Simulation summary

Calculations on Sc2C (space group Fd-3m, cubic) with DFT (LDA) yield a calculated Eg of 0.0 eV.